Calculated properties

compound & symmetry & case & method & remark & ionization potential (IP) [eV] & measured \\
\hline
ZnPSeS2 & - & sheet & DFT-r2SCAN & - & 6.13 & - \\
CsCdAs (100) surface & P4/nmm, tetragonal & 6.9 Å thick film & DFT (LDA) & - & 2.99 & - \\
FrTl$_2$Cl$_3$ (100) surface & I4/mmm, tetragonal & 7.0 Å thick film & DFT-r2SCAN & - & 5.50 & - \\
Ca2RhF8 & C2/m & (100) surface, 9.0 Å film & DFT-HSE06 & - & 7.23 & - \\
ZrS$_2$ & - & two-dimensional crystal & DFT (LDA) & - & 6.72 & - \\
Rb$_2$NaMnF$_6$ (100) surface & I4/mmm, tetragonal & 11.7 Å thick film & DFT-r2SCAN & - & 5.34 & - \\
GaAl$_2$As$_3$ (110) surface & Cmc2$_1$, orthorhombic & 12.0 Å thick film & DFT-r2SCAN & - & 5.56 & - \\
Cu$_2$MoCl$_6$ & R$\bar{3}$, rhombohedral & two-dimensional crystal, 1-layer-thick film & HSE06+D3(BJ) & - & 6.85 & - \\
EuFCl (100) surface & P4/nmm, tetragonal & 8.0 Å thick film & DFT-HSE06 & - & 3.74 & - \\
Sr$_4$CaO$_5$ (110) surface & I4/m, tetragonal & 5.6 Å thick film & HISS & - & 4.54 & - \\
Cs$_2$PdH$_2$ (001) surface & Pnnm, orthorhombic & 13.6 Å thick film & r²SCAN+SOC & - & 2.91 & - \\
ZrS$_2$Br$_2$ & - & two-dimensional crystal & DFT-HSE06 & - & 6.83 & - \\
K2HgTe2 & C2/m & (010) surface, 10.6 Å film & r²SCAN+D3(BJ)-ATM & - & 4.83 & - \\
FeBi$_2$SnO$_6$ (010) surface & P2$_1$/c, monoclinic & 6.0 Å thick film & DFT-PBEsol & - & 3.99 & - \\
MgZnS2 & Pnma & (010) surface, 7.3 Å film & DFT-HSE06 & doubtful: the cells may differ in a second way, such as a distortion that only some of them made, so their differences needn't come from the stated change & 6.88 & - \\
orthorhombic Sb$_2$S$_3$ & - & two-dimensional crystal, 1-layer-thick film & r²SCAN+D3(BJ) & - & 5.62 & - \\
MoTlOI$_4$ & C2, monoclinic & two-dimensional crystal, 1-layer-thick film & DFT-r2SCAN & not the ground state & 5.95 & - \\
CuInS2 & Pnma & (010) surface, 9.5 Å film & DFT-r2SCAN & - & 5.32 & CuInS2 (I-42d): ionisation energy 5.05 eV \\
MgAgInSe$_3$ (010) surface & Cm, monoclinic & 6.4 Å thick film & optB88-vdW & - & 5.63 & - \\
BiInO3 & R3c & (11-20) surface, 11.7 Å film & HISS+SOC & - & 7.25 & - \\
Rb$_3$CrH$_6$ (110) surface & Fm$\bar{3}$m, cubic & 6.2 Å thick film & DFT-PBEsol & - & 2.94 & - \\
VPt$_3$S$_4$Se$_4$ & Pm, monoclinic & two-dimensional crystal, 1-layer-thick film & HSE06+D3 & doubtful & 6.11 & - \\
In$_2$TeSe & Cm, monoclinic & two-dimensional crystal, 4L & HISS & doubtful & 5.68 & - \\
VMoNbS$_6$ & - & two-dimensional crystal & HISS & - & 6.54 & - \\
Pb$_2$Sn$_2$SeTe$_3$ (10$\bar{1}$0) surface & R$\bar{3}$m, rhombohedral & 5.1 Å thick film & HSE12 & - & 4.81 & - \\
KCO2H & Cmcm & (100) surface, 8.8 Å film & DFT-r2SCAN & - & 7.07 & - \\
ReSTe & P$\bar{1}$, triclinic & two-dimensional crystal, 1-layer-thick film & TASK & - & 5.06 & - \\
o-LuFeO$_3$ (100) surface & - & 5.5 Å thick film & r²SCAN+rVV10 & - & 4.73 & - \\
Ag$_2$SnSe$_3$ (010) surface & Fdd2, orthorhombic & 19.2 Å thick film & DFT (LDA) & - & 5.42 & - \\
RhAsS (010) surface & Pca2$_1$, orthorhombic & 5.8 Å thick film & DFT-HSE06 & - & 5.32 & - \\
Cu2InAlTe4 & I-42m & (100) surface, 9.1 Å film & DFT-HSE06 & - & 5.03 & - \\
InSbGeTe$_4$ & R3m, rhombohedral & two-dimensional crystal, 1-layer-thick film & r²SCAN+rVV10 & doubtful & 5.49 & - \\